Calculated properties

Within r2SCAN+D3(BJ), BaSrNH (P6₃mc) (lattice fixed to that of BaCaNH) is found to have a computed bandgap of 1.49 eV.

Within HSE06, indium monobismuthide (P4/nmm) (biaxially strained by +1.6% in the (110) plane) is found to have a computed bandgap of 0.00 eV.

Within HSE06, RbKH2I4 (I422) is found to have a computed bandgap of 4.69 eV.

C₂₀Br₁₄N₄ (P1̄) (at p = 3 GPa) was studied in HSE12, where its computed bandgap equals 2.14 eV.

Within HSE06+D3(BJ), C₃₂H₃₀O₈S₂ (P1̄) (at p = 1 GPa) (remark: doubtful: the cell isn't fully relaxed) is found to have a computed bandgap of 1.24 eV.

Within r²SCAN, CoNiSi₂ (P2₁) ((010) biaxial strain, ε_∥ = +3.6%, ε_⊥ = 0) is found to have a computed bandgap of 0.00 eV.

Within SOGGA11, Ti₃Mo₂ (R3̄m) is found to have a computed bandgap of 0.00 eV.

C₈H₆Se₂ (P2₁/c) was studied in HSE06+D3(BJ), where its computed bandgap equals 3.16 eV.

Within HISS, PtOF₃ (C2/m) (lattice fixed to that of NiOF₃) is found to have a computed bandgap of 0.00 eV.

Within vdW-DF-C09, MnAu₄Mg₃ (I4/mmm) is found to have a computed bandgap of 0.00 eV.

PbHf₂ZrO₇ (P2₁/m) was studied in HSE06, where its computed bandgap equals 4.30 eV.

Within PBEsol, hafnium silicon selenide (P4/nmm) ((100) biaxial strain, ε_∥ = +2%, ε_⊥ = 0) is found to have a computed bandgap of 0.00 eV.